DFT results

| Crystal | Symmetry | System | Functional | Remark | Result |
|---|---|---|---|---|---|
| Au | Fm-3m | Ag on Au's site | r2SCAN | - | q_Bader(Ag) 0.30 e; magnetic moment on the Ag atom 0 μB; d_min(Ag-Au) 2.91 angstrom |
| an extra Ag atom in amorphous La2Si2O7 | - | charge 0, mean over cells | r2SCAN | a learned potential made the glass | Q_Bader(Ag) at the saddle point of the migration path 0.18 e; M_tot (migration transition state) 1 μB; Ag nearest-neighbor distance at the top of the migration barrier 2.32 angstrom; E_strain of the glass (transition state of migration) 1.43 eV |
| iridium(IV) oxide | P4₂/mnm, no. 136 | Ag replacing O | r2SCAN | - | q_Bader(Ag) 0.39 e; magnetic moment on the Ag atom 0 μB; Ω_rel 11.5 Å3; d_min(Ag-O) 2.25 angstrom; d_min(Ag-Ir) 2.34 angstrom |
| wurtzite ZnO | P63mc | Ag on Zn's site next to Sn on Zn's site, charge +1, atom: Ag with 4 O at 2.19 to 2.53 Å, part of the defect | r2SCAN | - | Ag Bader charge q (ground state) 0.55 e |
| Mo | Im-3m | cleavage through a sheet of Ag on Mo sites in the (100) plane, 2.52 Ag per nm² or 1 per 4 primitive cells of the plane, neutral cell, cut between atomic planes 1.58 Å apart, with Ag on the relaxed surface after cleaving | r2SCAN | r2SCAN probably overstates the clean faces' magnetism | q_Bader(Ag) -0.42 e; d_min(Ag-Mo) 2.834 angstrom; height h_Ag above the highest host surface atom 0.38 angstrom |
| sphalerite (zinc monosulfide) | - | Zn vacancy defect paired with Ag replacing Zn, charge -1, atom: Ag with 4 S at 2.46 to 3.08 Å, part of the defect | r2SCAN | - | Ag Bader charge q (ground state) 0.39 e |
| AlSc | Pm3̄m, no. 221 | Ag replacing Sc | r2SCAN | - | q_Bader(Ag) -1.10 e; magnetic moment on the Ag atom 0 μB; Ω_rel -4.5 Å3; d_min(Ag-Al) 2.80 angstrom; d_min(Ag-Sc) 3.35 angstrom |